Computed values

Compound & Space group & Functional & Remark & K/μ & P-wave velocity V$_P$ [km/s] & Shear wave velocity [km/s] & Average sound velocity [km/s] & Debye temperature (Θ$_D$) [K] & Minimum lattice thermal conductivity [W m-1 K-1] \\
\hline
La2Pd4AgGa3 & P-4m2 & DFT (r2SCAN) & metallic, and in good metals electrons carry most of the heat & 8.83 & 3.59 & 1.13 & 1.28 & 141 & 0.44 \\
La$_3$CoSi$_3$ & C2/m, No. 12 & DFT (r2SCAN) & metallic, and in good metals electrons carry most of the heat & 1.61 & 4.49 & 2.62 & 2.90 & 302 & 0.66 \\
La$_2$MgIn$_2$ & P4/mbm, No. 127 & DFT (r2SCAN) & metallic, and in good metals electrons carry most of the heat & 1.77 & 3.81 & 2.16 & 2.40 & 228 & 0.46 \\
CoNi$_2$Ir & P2/m, No. 10 & DFT (r2SCAN) & metallic, and in good metals electrons carry most of the heat & 2.03 & 5.59 & 3.05 & 3.40 & 445 & 1.3 \\
ScRh$_4$Si$_2$ & Pnma, No. 62 & DFT (r2SCAN) & metallic, and in good metals electrons carry most of the heat & 2.73 & 6.11 & 3.03 & 3.40 & 419 & 1.2 \\
Y$_2$SbSe & Pmmn, No. 59 & r2SCAN+rVV10 & metallic, and in good metals electrons carry most of the heat & 1.67 & 4.75 & 2.74 & 3.04 & 304 & 0.64 \\
CuScSeS & C2/m, No. 12 & DFT (r2SCAN) & - & 1.99 & 4.96 & 2.72 & 3.03 & 335 & 0.80 \\
Y4In3Ga & Pmm2 & DFT (r2SCAN) & metallic, and in good metals electrons carry most of the heat & 1.72 & 4.39 & 2.51 & 2.79 & 276 & 0.58 \\
Sr$_2$RuN$_2$ & I4/mmm, No. 139 & DFT (r2SCAN) & metallic, and in good metals electrons carry most of the heat & 1.88 & 4.88 & 2.72 & 3.03 & 337 & 0.80 \\
Ti$_8$O$_{13}$ & R$\bar{3}$, No. 148 & r2SCAN+U & - & 2.44 & 8.05 & 4.14 & 4.64 & 603 & 1.7 \\
AcH$_3$F$_6$ & R3m, No. 160 & DFT (r2SCAN) & - & 5.68 & 4.03 & 1.52 & 1.73 & 214 & 0.68 \\
Zr2TiNiPd3As4 & Pm & DFT (r2SCAN) & metallic, and in good metals electrons carry most of the heat & 2.40 & 5.18 & 2.68 & 3.00 & 346 & 0.88 \\
CrRh$_5$Ga$_4$ & Pmmm, No. 47 & DFT (r2SCAN) & metallic, and in good metals electrons carry most of the heat & 2.47 & 5.49 & 2.81 & 3.15 & 393 & 1.1 \\
Ag$_2$Al$_2$GeO$_6$ & C2/m, No. 12 & DFT (r2SCAN) & - & 3.09 & 5.93 & 2.82 & 3.17 & 414 & 1.2 \\
NiMnO(BO$_3$) & Pc, No. 7 & r2SCAN+U & - & 2.21 & 7.48 & 3.97 & 4.44 & 623 & 1.9 \\
Ca$_3$PdGe$_3$ & Cmcm, No. 63 & DFT (r2SCAN) & metallic, and in good metals electrons carry most of the heat & 1.66 & 4.93 & 2.85 & 3.16 & 334 & 0.74 \\